First-principles data

formula	case	theory	remark	interlayer spacing (between the W and the upper MoSi2) [Å]	W–Si distance of closest approach between the W interlayer and the MoSi₂ on top [Å]	W–Mo distance of closest approach between the W interlayer and the MoSi₂ on top [Å]
C11b MoSi2(110) / 4 atomic planes of bcc W(110) / C11b MoSi2(110) junction	bottom layer first, near-coincidence cell with 4, 10 and 4 surface unit cells, strain no more than 0.7%, twist angles between neighbouring crystals' close-packed directions θ1 = 4°, θ2 = 4°	r2SCAN meta-GGA	an idealized interface	2.32	2.60	2.73